We ran r2SCAN meta-GGA on ZnBi2SnO6 (R3) and found that its effective mass of electrons is 0.98 mₑ.